Computed values

| Compound | Symmetry | Case | Theory | Remark | Result |
|---|---|---|---|---|---|
| β-silicon nitride | - | interstitial C atom, net spin 0 μB at charge +2 and 1 μB at charge +1 | DD-r2SCAN | such values missed their lab check | energy released on relaxing charge state +2 from the equilibrium geometry of charge state +1 to its own 1.01 eV; Huang–Rhys factor on the q = +2 potential energy surface, starting from the q = +1 structure 21; 1D effective phonon energy ħΩ, charge +2, +2/+1 CCD 41 meV; energy released on relaxing charge state +1 from the equilibrium geometry of charge state +2 to its own 1.68 eV; Huang–Rhys factor on the q = +1 potential energy surface, starting from the q = +2 structure 31; 1D effective phonon energy ħΩ, charge +1, +2/+1 CCD 50 meV |
| monoclinic HfO2 | P21/c | Te on O's site, on the O site with 3 Hf neighbours at a mean 2.08 Å, net spin 0 μB at charge 0 and 1 μB at charge -1 | DD-r2SCAN | such values missed their lab check | energy released on relaxing charge state 0 from the equilibrium geometry of charge state -1 to its own 1.04 eV; Huang–Rhys factor on the q = 0 potential energy surface, starting from the q = -1 structure 30; 1D effective phonon energy ħΩ, charge 0, 0/-1 CCD 28 meV; 1D effective phonon energy ħΩ, charge -1, 0/-1 CCD 26 meV |